Computed values

Q: What does one-shot HSE06 on r2SCAN+rVV10 orbitals and geometries give for a freestanding (101)-oriented tetragonal Hf0.5Zr0.5O2 (P42/nmc) thin film with a thickness of 6 cation layers (hkl referred to a 3.6×3.6×5.2 Å cell, Hf/Zr alternating planes, clean surfaces, 1 Zn substituting Hf and 1 O vacancy per 45 Å², dopants in the topmost cation layer) (remark: the same calculation in r2SCAN+rVV10 missed its lab check; the doped film is only metastable; the doped film is only metastable with the dopants in the middle; includes a rearrangement of a face with the dopants in the middle)?
A: The segregation energy relative to the film centre, negative if favourable is -1.065 eV per Zn.